{"formula": "4H-carborundum", "sg": "No. 186", "case": "Y_C defect, lattice site of multiplicity 2 and Wyckoff letter a, bonded to 4 Si, bond lengths averaging 1.89 Å", "xc": "DD-RSH-CAM", "remark": "a further charge may be stable; this method missed its lab check", "lowest value of q among the stable charge states [e]": -1}